DFT results

According to transition-state theory on r2SCAN+rVV10, the reaction C2H5O* → C2H4O + H* at a full inhibitor layer of ethanol (bound by EtOH → C2H5O* + ½ H2; 6.7 per nm²) on clean TiN(100) surface (supercell area of 1.78 nm²) (remark: this method missed its lab check on layers' densities and losses; a structure isn't fully relaxed; an approximate top, which may be no true saddle; other bonds change too; the reference surface relaxed to a lower form; the saddle may be that of another motion; with estimated vibrations) has a lg(r_net / s⁻¹) per site, competing pathways excluded, T = 150 °C of -20.4, a lg(r_net / s⁻¹) per site, competing pathways excluded, T = 250 °C of -13.9, a lg(r_net / s⁻¹) per site, competing pathways excluded, T = 350 °C of -9.5 and a lg(r_net / s⁻¹) per site, competing pathways excluded, T = 450 °C of -6.3.

According to transition-state theory on optB88-vdW//r2SCAN+rVV10, the reaction O-[C3H9Si]* + GaMe3 → O-GaMe2* + [C3H9Si]Me (GaMe3 = trimethylgallium) at a full inhibitor layer of (dimethylamino)trimethylsilane (bound by SiMe3(NMe2) + H* → SiC3H9* + C2H7N; 2.5 per nm²) on a-HfO2 (6.7 OH/nm²) (1.19 nm² periodic slab, gas held at 10 Pa) (remark: not checked against measurements; one patch of a glass that a learned potential made; with estimated vibrations) has a lg(r_net / s⁻¹) per site, competing pathways excluded, T = 150 °C of -24.1, a lg(r_net / s⁻¹) per site, competing pathways excluded, T = 250 °C of -20.1 and a lg(r_net / s⁻¹) per site, competing pathways excluded, T = 350 °C of -17.4.

According to transition-state theory on rev-vdW-DF2//r2SCAN+rVV10, the reaction Hf(NMe2)4 → C8H23HfN4* + H* (by C-H scission; Hf(NMe2)4 = tetrakis(dimethylamido)hafnium) at a full inhibitor layer of 1,2-ethanedithiol (bound by ethanedithiol → C2H5S2* + ½ H2; 3.2 per nm²), less one molecule per cell, on clean Ru(0001) (1.57 nm² periodic slab, gas held at 10 Pa) (remark: not checked against measurements; assumes that the H is carried off; with estimated vibrations) has a lg(r_net / s⁻¹) per site, competing pathways excluded, T = 150 °C of -4.6, a lg(r_net / s⁻¹) per site, competing pathways excluded, T = 250 °C of -5.0 and a lg(r_net / s⁻¹) per site, competing pathways excluded, T = 350 °C of -5.2.

At the transition-state theory on optB88-vdW//r2SCAN+rVV10 level, the reaction C7H5O2* → C7H5O* + O* at a full inhibitor layer of benzoic acid (bound by PhCOOH → C7H5O2* + ½ H2; 5.4 per nm²) on clean Cu(111) (supercell area of 1.48 nm²) (remark: r2SCAN+rVV10 missed its lab check on layers' densities and losses; faster ways of decomposing weren't searched; other bonds change too; the product can fall back, so it assumes a further step that takes 1 s; the products may lie far above their lowest places; with estimated vibrations) shows a lg(r_net / s⁻¹) per site, competing pathways excluded, T = 150 °C of -24.3, a lg(r_net / s⁻¹) per site, competing pathways excluded, T = 250 °C of -19.7, a lg(r_net / s⁻¹) per site, competing pathways excluded, T = 350 °C of -16.6 and a lg(r_net / s⁻¹) per site, competing pathways excluded, T = 450 °C of -14.4.

At the transition-state theory on optB88-vdW//r2SCAN+rVV10 level, the reaction Ru(tmm)(CO)3 → C7H5O3Ru* + H* (by C-H scission; Ru(tmm)(CO)3 = tricarbonyl(trimethylenemethane)ruthenium) at a full inhibitor layer of butylphosphonic acid (bound by BuPO3H2 → PC4H10O3* + ½ H2; 4.8 per nm²) on clean Pt(111) (1.67 nm² periodic slab, gas held at 10 Pa) (remark: not checked against measurements; from a constrained structure, not a true saddle; the final products' energy is unknown; with estimated vibrations) shows a lg(r_net / s⁻¹) per site, competing pathways excluded, T = 150 °C of -65.7, a lg(r_net / s⁻¹) per site, competing pathways excluded, T = 250 °C of -53.5 and a lg(r_net / s⁻¹) per site, competing pathways excluded, T = 350 °C of -45.2.

According to transition-state theory on r2SCAN+rVV10, the reaction O-H* + Ru(EtCp)2 → O-Ru(EtCp)* + EtCpH (Ru(EtCp)2 = bis(ethylcyclopentadienyl)ruthenium) at a full inhibitor layer of phenylphosphonic acid (bound by PhPO3H2 + OH* → PC6H6O3* + H2O; 3.4 per nm²) on amorphous SiO2 with 4.1 OH per nm² (1.45 nm² cell, gas at 10 Pa) (remark: not checked against measurements; a structure isn't fully relaxed; from a constrained structure, not a true saddle; one patch of a glass that a learned potential made; the final products' energy is unknown; the slab has a lower form; with estimated vibrations) has a lg(r_net / s⁻¹) per site, competing pathways excluded, T = 150 °C of -115.5, a lg(r_net / s⁻¹) per site, competing pathways excluded, T = 250 °C of -94.0 and a lg(r_net / s⁻¹) per site, competing pathways excluded, T = 350 °C of -79.4.

According to transition-state theory on r2SCAN+rVV10, the reaction Hf(NMe2)4 → Hf(NMe2)3* + NMe2* (Hf(NMe2)4 = tetrakis(dimethylamido)hafnium) at a full inhibitor layer of CF3C2H4SH (bound by CF3C2H4SH → C3H4SF3* + ½ H2; 6.1 per nm²), less one molecule per cell, on clean W(110) (1.48 nm² periodic slab, gas held at 10 Pa) (remark: not checked against measurements; a surface atom is drawn up, over an unknown barrier; from a constrained structure, not a true saddle; the final products' energy is unknown; the reference layer relaxed to a lower form; with estimated vibrations) has a lg(r_net / s⁻¹) per site, competing pathways excluded, T = 150 °C of -58.6, a lg(r_net / s⁻¹) per site, competing pathways excluded, T = 250 °C of -48.7 and a lg(r_net / s⁻¹) per site, competing pathways excluded, T = 350 °C of -42.0.

At the transition-state theory on r2SCAN+rVV10 level, the reaction [C9H21NO3Si]H* + HfCl4 → [C9H21NO3Si]HfCl3* + HCl at a full inhibitor layer of (3-aminopropyl)triethoxysilane (bound by APTES → SiC9H22NO3* + H*; 1.7 per nm²) on amorphous Si3N4 with surface densities of 4.3 NH2 and 4.3 NH per nm² (1.16 nm² periodic slab, gas held at 10 Pa) (remark: not checked against measurements; from a constrained structure, not a true saddle; its edge-sharing tetrahedra may be unusually reactive; one patch of a glass that a learned potential made; the products lie above the transition state; the reference layer relaxed to a lower form; the slab has a lower form; with estimated vibrations) shows a lg(r_net / s⁻¹) per site, competing pathways excluded, T = 150 °C of -7.8, a lg(r_net / s⁻¹) per site, competing pathways excluded, T = 250 °C of -3.6 and a lg(r_net / s⁻¹) per site, competing pathways excluded, T = 350 °C of -0.8.